bcc Mo(100) with one adsorbed C atom per cell, 159 Å² surface cell / r2SCAN (remark: the bare face reconstructs in this cell) / mean Mo-C nearest-neighbour distance for bonds between added atoms and the substrate 2.16 Å